First-principles data

r2SCAN+U predicts that MgCo3O6 [#5] has a bulk modulus of 135 GPa.